At the r2SCAN+D4 level, tetragonal BiF5 [P4bm, no. 100] shows a magnetization M of 0.00 μB per atom.
According to r2SCAN+U, CaNi(SeO3)2 [P-1] (remark: the magnetic order is undecided) has a magnetization M of 0.00 μB per atom.
At the PBE level, Na4Al3I13 [P-43m] shows a magnetization M of 0.00 μB per atom.
According to HSE06, orthorhombic LuY2O4I [Amm2, no. 38] has a magnetization M of 0.00 μB per atom.
At the PBE level, cubic BaCl [Fm-3m, no. 225] shows a magnetization M of 0.00 μB per atom.
At the r2SCAN+rVV10 level, monoclinic Cd(OH)Cl·H2O [Cm, no. 8] shows a magnetization M of 0.00 μB per atom.
According to r2SCAN+rVV10, monoclinic BaSrFe2O5 [C2, no. 5] has a magnetization M of 0.00 μB per atom.
At the r2SCAN+rVV10 level, 3R-MoSeS shows a magnetization M of 0.00 μB per atom.
At the r2SCAN+rVV10 level, trigonal Pb2GeTe3 [P3m1, no. 156] shows a magnetization M of 0.00 μB per atom.
According to r2SCAN, theta-Al2O3 [C2/m] has a magnetization M of 0.00 μB per atom.
At the r2SCAN level, hexagonal Ti4AlSnC2 [P-6m2, no. 187] shows a magnetization M of 0.00 μB per atom.
According to r2SCAN, tetragonal Bi3(BF4)2F7 [P-42m, no. 111] has a magnetization M of 0.00 μB per atom.
At the r2SCAN+D4 level, monoclinic C4OS5 [P21, no. 4] shows a magnetization M of 0.00 μB per atom.
According to r2SCANh, Ag3PS4 [R3] has a magnetization M of 0.00 μB per atom.
According to r2SCAN, CuTiF6 [P-1] has a magnetization M of 0.00 μB per atom.
According to r2SCAN+rVV10, Cs2Tl3I5Br2 [P4/mmm] has a magnetization M of 0.00 μB per atom.
According to r2SCAN, monoclinic Mg2TeO5 [C2/c, no. 15] has a magnetization M of 0.00 μB per atom.
At the PBEsol level, rhombohedral Cs2Cr3ThO12 [R3, no. 146] shows a magnetization M of 0.00 μB per atom.
According to r2SCAN+D4, monoclinic C2N4TeS [P21, no. 4] has a magnetization M of 0.00 μB per atom.
According to r2SCAN, monoclinic Ag2NiCoO4 [P2/m, no. 10] has a magnetization M of 0.12 μB per atom.
At the r2SCAN level, cubic YbLu2O4 [Fd-3m, no. 227] shows a magnetization M of 0.00 μB per atom.
According to r2SCAN, C15 ZrNi2 has a magnetization M of 0.00 μB per atom.
At the r2SCAN+rVV10 level, monoclinic Rb3LaI3Br3 [C2/c, no. 15] shows a magnetization M of 0.00 μB per atom.
According to r2SCAN+D4, Li2Ag4(CO3)3 [P1] has a magnetization M of 0.00 μB per atom.
According to r2SCAN, Li2PtSi3 [P63/mmc] has a magnetization M of 0.00 μB per atom.
At the r2SCAN+rVV10 level, tetragonal ThOF2 [I41/amd, no. 141] shows a magnetization M of 0.00 μB per atom.
At the r2SCAN level, orthorhombic PrScO3 [Cmcm, no. 63] (remark: 4f moments left out) shows a magnetization M of 0.00 μB per atom.
At the r2SCAN level, tetragonal SrFe2AsP [I4mm, no. 107] shows a magnetization M of 0.00 μB per atom.
At the r2SCAN+rVV10 level, rhombohedral PtRhTe2 [R3m, no. 160] shows a magnetization M of 0.00 μB per atom.
At the r2SCAN level, tetragonal SrFe2Se4 [I4/m, no. 87] shows a magnetization M of 0.00 μB per atom.
According to PBE, cubic Cs2PbBr6 [Fm-3m, no. 225] has a magnetization M of 0.00 μB per atom.
At the r2SCAN+D4 level, orthorhombic RhO(OH) [Pmn21, no. 31] shows a magnetization M of 0.00 μB per atom.